Computed values

[GGA-PBEsol] Cd2SnSe4 (cadmium tin selenide) (space group Fmm2, No. 42): mean electron effective mass = 0.12 m_e
[r²SCAN] Cu-Ni-Sn compound Cu2Ni3Sn2 (space group Cm, No. 8), (010) surface plane, 9.7 Å film: density of states within about 0.2 eV of the Fermi level = 0.650 states/eV per atom